Computed values

Pd$_{8}$Sn (space group I4/mmm) / r2SCAN meta-GGA / calculated density 11.65 g/cm3 / E$_{hull}$ (compound itself excluded from the hull) 1 meV per atom / E$_{coh}$ per atom 4.25 eV per atom / DOS(E$_{F}$) 0.98 per eV per atom
BeGa$_{2}$O$_{4}$ (space group P2$_{1}$/m) / r2SCAN meta-GGA / modulus of elasticity in shear 53 GPa / E-modulus 144 GPa
Cu$_{2}$ZrTe$_{3}$ (space group C2/m) / r2SCAN meta-GGA / average volume per atom 25.4 Å3/atom
Rb$_{4}$Mg$_{3}$F$_{10}$ (space group I4/mmm) / r2SCAN meta-GGA / calculated density 4.06 g/cm3 / E$_{coh}$ per atom 4.46 eV per atom
Hf$_{9}$Mo$_{4}$Si (space group P6$_{3}$/mmc) / r2SCAN meta-GGA / calculated density 12.00 g/cm3 / E$_{hull}$ (compound itself excluded from the hull) 9 meV per atom / E$_{coh}$ per atom 6.26 eV per atom / DOS(E$_{F}$) 0.60 per eV per atom
Zr$_{3}$InN (space group Cmcm) / r2SCAN+rVV10 / net spin moment 0.00 μB per atom
Lu$_{2}$O$_{2}$(O$_{2}$) (space group C2/m) / first-order quasi-harmonic phonons in HSE06 (with r2SCAN's k-mesh correction) / HSE06 volume at 300 K including vibrational effects 12.33 Å3/atom / fraction of the positive contribution to thermal expansion canceled by modes with negative Grüneisen parameters at 300 K (HSE06) 0.00 %
Y$_{3}$GeN$_{2}$ (space group C2/m) / r2SCAN meta-GGA / average volume per atom 17.8 Å3/atom
cubic perovskite SrTiO$_{3}$ / r2SCAN meta-GGA / high-frequency dielectric constant ε$_{∞}$ (r2SCAN) 5.64 [experimental value: electronic permittivity = 6.1 (refractive index squared)]
Ti$_{3}$GaC (space group Cmcm), oxygen interstitial / r2SCAN meta-GGA / O binding energy (one added atom) 4.20 eV / lattice volume expansion due to a single oxygen interstitial 6.1 Å^3 / change in the cell's net magnetic moment due to a single oxygen interstitial 0.00 μB
2H-AgAlO$_{2}$ / r2SCAN+U+rVV10 / bulk elastic modulus 180 GPa
ZrWO4 (space group I41/amd) / r2SCAN+rVV10 / bulk elastic modulus 288 GPa